Simulation summary

Task: estimate the PBEsol on r2SCAN+rVV10 geometries result for a vacuum-separated ZrO2 (-111) slab containing 6 cation layers and constructed from the monoclinic structure (space group P21/c) (bare, doped with 1 Hf for Zr per 44 Å² cell, dopants in the outermost cation layer) (remark: not checked against measurements).
Answer: solution energy (taking up monoclinic HfO2 and giving off monoclinic ZrO2) 0.068 eV per Hf and Δ(E_vac,near − E_vac,far) on doping (faces near to and far from the dopants) 0.05 eV